formula  case  theory  remark  result
O interstitial near the amorphous ZrO2/amorphous SiO2 interface  0.6 Å from interface 1 in a-ZrO2, bonded to 2 O for q = +2 and to 2 Si + 1 Zr for q = -2  HSE06  one site in one model; a metastable level; includes a wider rearrangement of the stack; the defect moves or rebonds away from this site; not converged with the cell's size; an unsure charge correction; its depth differs with its charge; this method missed its lab check  transition level above valence band of amorphous ZrO2 (-1/-2) 0.84 eV; transition level below conduction band of amorphous ZrO2 (-1/-2) 4.23 eV; transition level above valence band of amorphous SiO2 (-1/-2) 1.60 eV; transition level below conduction band of amorphous SiO2 (-1/-2) 5.87 eV
V_O with 2 added H near the a-ZrO2/a-Al2O3 interface  0.1 Å into the a-Al2O3 from interface 1  HSE06  one site in one model; a metastable level; a nearby site is lower; a lower state of another sort isn't counted; this method missed its lab check  transition level above valence band of amorphous ZrO2 (+2/+1) 4.38 eV